Calculated properties

Task: estimate the r2SCAN result for CaTe2 (space group No. 205).
Answer: volume 36.3 Å³/atom

Q: What does PBEsol give for In_Sc^× in ordered Sc0.5In0.5N (space group No. 141) (relative to the pure elements, supercell of 32 atoms)?
A: The formation energy is 4.35 eV.

Task: estimate the r2SCAN+D3(BJ) result for the (110) surface of AuAlGa (space group F-43m) (6.4 Å film).
Answer: work function 4.62 eV

Task: estimate the PBE+D3(BJ) result for a free-standing 2D crystal of HfSTe (space group No. 156) (2-layer) (remark: doubtful).
Answer: work function 4.79 eV

In the lab, Pt (Fm-3m) shows a mean surface energy of 2.28 J/m² (polycrystal).
Task: estimate the PBE result for the (001) surface of fcc Pt (7.9 Å thick) (remark: doubtful: it includes the strain energy of another functional's geometry).
Answer: surface energy 1.94 J/m2

Task: estimate the PBEsol result for V_Si^× (next to 3 C) in CSi3 (space group No. 156) (36-atom supercell).
Answer: density of states within about 0.4 eV of the Fermi level 0.174 states/eV per atom

Q: What does PBEsol give for In_Sn in ordered Sn0.25Si0.75C (space group No. 156) (on 1 of 4 sublattice sites)?
A: The lattice constant a is 3.182 Å, the lattice constant c is 10.62 Å, the mean distance from the doped site to its 4 nearest neighbours is 2.132 Å and the change in volume per atom is -0.238 %.

Task: estimate the revPBE result for a free-standing 2D crystal of TaSTe (space group No. 160) (3-layer) (remark: doubtful).
Answer: work function 4.69 eV

Q: What does PW91 give for Zn6TeSO4 (space group Cm)?
A: The hole mass (harmonic mean over directions) is 2.178 m_e.

When bulk As2Se3 (phase not stated) is measured, the smallest direct gap is 2.0 eV (single crystal, 300 K, optical absorption).
Q: What does PBE+D3(BJ) give for a free-standing 2D crystal of As2Se3 (space group No. 12) (2-layer)?
A: The calculated smallest direct gap is 0.796 eV.

Q: What does PW91 give for the (010) surface of IrCuGe2 (space group Pnnm) (6.6 Å film) (remark: doubtful: it includes the strain energy of another functional's geometry)?
A: The surface energy is 1.22 J/m2.

Q: What does LDA give for the (100) surface of Ru2IrCo (space group No. 139) (7.4 Å thick)?
A: The work function is 5.15 eV.

In experiments on SnSe2 (P-3m1), the electron affinity is 5.18 eV (n-type).
Q: What does HSE06 give for a sheet of 1T-SnSe2 (space group P-3m1) (1 layer)?
A: The electron affinity is 5.08 eV.

Q: What does PBEsol give for a neutral S vacancy (site 1 of 3) in Al2S3 (space group Cc) (30-atom cell, S-rich) (remark: doubtful: it includes the strain energy of another functional's geometry)?
A: The formation energy is 2.89 eV.

Q: What does PET-OMAD-S+D3(BJ) (machine-learned potential) give for ordered SnS0.25Se1.75 (space group No. 6) (remark: without LO-TO splitting)?
A: The highest zone-center phonon is 276 cm-1.

Task: estimate the SCAN result for a neutral Al vacancy (6-fold site) in θ-Al2O3 (space group C2/m) (30-atom cell).
Answer: net spin moment of the cell 3 μB and largest spin moment on one atom 0.538 μB